DFT results

## Ta2NbN3 (space group R32), +3.6% biaxial strain in the (0001) plane
r²SCAN results
E(ε) − E(0): 64.98 meV/atom
average in-plane normal stress (+ tensile, − compressive): 25.26 GPa